Calculated properties

crystal; space group; case; functional; Ga EFG Vzz [10²¹ V/m²]; asymmetry parameter of the electric field gradient at the gallium site; nuclear quadrupole coupling constant (NQCC) of gallium-69 [MHz]; ⁶⁹Ga NQR frequency [MHz]
hexagonal Fe3GaGe2; P6/mmm; element: Ga; r2SCAN; 22.16; 0.00; 91.63; 45.82